formula; case; theory; remark; result
amorphous oxide of Ga and Zn in the atomic ratio 1:1; Zn atom (bonded to 4 O at 1.92 to 2.15 Å), defect-free quenched configuration #3; r2SCAN with semicore states; "such values missed their lab check; a learned potential made the glass"; C_Q(⁶⁷Zn) -25.2 MHz
amorphous oxide of In and Zn in the atomic ratio 1:5; "Zn atom (bonded to 3 O; to 4 O without the defect; 1.73 Å from the defect) at an O vacancy (charge 0; the missing O was bonded to 4 Zn; nearest metals Zn at 1.6 Å, Zn at 1.7 Å, Zn at 1.8 Å, Zn at 2.0 Å and Zn at 3.4 Å)"; LAK on r2SCAN geometries; "such values missed their lab check; a learned potential made the glass; the sign means little, as η is near 1"; C_Q(⁶⁷Zn) -16.9 MHz
amorphous oxide of In and Zn in the atomic ratio 1:3; "Zn atom (bonded to 3 O and 1 H; to 4 O without the defect; 1.84 Å from the defect) at an O vacancy holding one H (charge +1; as H on metal; the missing O was bonded to 2 In and 2 Zn; nearest metals Zn at 1.9 Å, Zn at 2.2 Å, In at 2.4 Å, In at 2.4 Å and Zn at 3.1 Å)"; LAK on r2SCAN geometries; "such values missed their lab check; a learned potential made the glass; the sign means little, as η is near 1"; C_Q(⁶⁷Zn) 22.1 MHz
amorphous oxide of Ga and Zn in the atomic ratio 5:1; "Zn atom (bonded to 4 O; to 5 O without the defect; 3.86 Å from the defect) at an O vacancy holding one H (charge +1; as H on metal; the missing O was bonded to 3 Ga; nearest metals Ga at 1.7 Å, Ga at 2.7 Å, Ga at 2.8 Å, Ga at 3.1 Å and Ga at 3.4 Å)"; LAK on r2SCAN geometries; "such values missed their lab check; a learned potential made the glass"; C_Q(⁶⁷Zn) 39.2 MHz
amorphous In-Ga-Zn oxide (In:Ga:Zn = 1:3:6); "Zn atom (bonded to 4 O; 3.61 Å from the defect) at interstitial H (charge -1; as a hydroxyl; nearest metals Zn at 2.5 Å, Ga at 2.5 Å, Zn at 2.5 Å, Ga at 2.7 Å and Zn at 3.0 Å)"; HSE06 on r2SCAN geometries; "such values missed their lab check; a learned potential made the glass; metals trap two of the electrons, and in HSE06 such forms are almost never as stable as charge +1; includes a lasting rearrangement of the glass"; C_Q(⁶⁷Zn) -21.4 MHz
amorphous oxide of Ga and Zn in the atomic ratio 1:2; Zn atom (bonded to 4 O at 1.91 to 2.03 Å), defect-free quenched configuration #7; r2SCAN with semicore states; "such values missed their lab check; a learned potential made the glass; the sign means little, as η is near 1"; C_Q(⁶⁷Zn) 21.6 MHz
amorphous Ga-Zn oxide (Ga:Zn = 1:5); "Zn atom (neighbours O at 1.86, 2.07 and 2.14 Å; H at 1.61 Å; nearest metal Ga at 2.77 Å; 1.61 Å from the defect) at interstitial H (charge -1; as H on metal; nearest metals Zn at 1.6 Å, Zn at 1.8 Å, Zn at 3.1 Å, Zn at 3.2 Å and Ga at 3.3 Å)"; LAK on r2SCAN geometries; "such values missed their lab check; a learned potential made the glass; usually not the lowest form at this charge; the sign means little, as η is near 1"; "C_Q(⁶⁷Zn) -28.6 MHz; EFG asymmetry parameter η 0.93"
amorphous In-Ga-Zn-O (In:Ga:Zn = 1:1:4); Zn atom (bonded to 5 O at 1.90 to 2.43 Å), defect-free quenched configuration #5; r2SCAN with semicore states; "such values missed their lab check; a learned potential made the glass"; C_Q(⁶⁷Zn) 29.6 MHz
amorphous In-Ga-Zn-O (In:Ga:Zn = 5:1:6); "Zn atom (bonded to 4 O; 2.70 Å from the defect) at an O vacancy holding two H (charge 0; as two H on metals; the missing O was bonded to 1 In and 2 Zn; nearest metals Zn at 1.9 Å, In at 2.1 Å, Zn at 2.1 Å, Zn at 2.8 Å and Zn at 3.0 Å)"; LAK on r2SCAN geometries; "such values missed their lab check; a learned potential made the glass; includes a lasting rearrangement of the glass"; C_Q(⁶⁷Zn) 33.4 MHz
InGaZnO4 in a low-density amorphous state at 4.75 g/cm³; "Zn atom (bonded to 5 O; to 4 O without the defect; 3.53 Å from the defect) at an O vacancy with one H 4.1 Å away (charge +1; as H on metal; the missing O was bonded to 2 Ga and 1 Zn; the metals nearest to the vacant site are Zn at 2.0 Å, Ga at 2.5 Å, Ga at 3.3 Å, In at 3.6 Å and In at 3.7 Å)"; HSE06 on r2SCAN geometries; "such values missed their lab check; a learned potential made the glass; includes a lasting rearrangement of the glass"; C_Q(⁶⁷Zn) 18.6 MHz
amorphous oxide of In and Zn in the atomic ratio 1:2; "Zn atom (bonded to 4 O; 3.93 Å from the defect) at an O vacancy holding one H (charge +1; as H on metal; the missing O was bonded to 2 In and 2 Zn; nearest metals Zn at 2.0 Å, In at 2.1 Å, Zn at 2.1 Å, In at 2.5 Å and Zn at 2.9 Å)"; DFT-r2SCAN; "such values missed their lab check; a learned potential made the glass"; "C_Q(⁶⁷Zn) 31.1 MHz; EFG asymmetry parameter η 0.19"
amorphous In-Ga-Zn-O (In:Ga:Zn = 1:2:1); "Zn atom (bonded to 4 O; to 5 O without the defect; 3.49 Å from the defect) at an O vacancy (charge 0; the missing O was bonded to 1 In, 1 Ga and 1 Zn; nearest metals In at 1.3 Å, Ga at 1.7 Å, Zn at 3.2 Å, In at 3.4 Å and Zn at 3.5 Å)"; DFT-r2SCAN; "such values missed their lab check; a learned potential made the glass; includes a lasting rearrangement of the glass"; "C_Q(⁶⁷Zn) 13.2 MHz; EFG asymmetry parameter η 0.75"